Simulation summary

| Compound | Space group | Method | Result |
|---|---|---|---|
| Tl2PaF7 (thallium protactinium fluoride) | C2/c, monoclinic | HSE06 hybrid DFT | computed smallest direct gap 4.47 eV; computed fundamental gap including spin–orbit effects 4.29 eV; computed minimum direct band gap with spin-orbit coupling 4.33 eV |
| MoO(AsO4) | P4/n, tetragonal | HSE06 hybrid DFT | computed smallest direct gap 2.85 eV |
| K2UO2Se2 | C2/m, monoclinic | HSE06 hybrid DFT | computed smallest direct gap 2.31 eV; computed fundamental gap including spin–orbit effects 1.92 eV; computed minimum direct band gap with spin-orbit coupling 1.96 eV |
| Ac2MgFeO6 (actinium magnesium iron oxide) | C2/m, monoclinic | HSE06 hybrid DFT | computed smallest direct gap 1.76 eV; computed fundamental gap including spin–orbit effects 1.51 eV |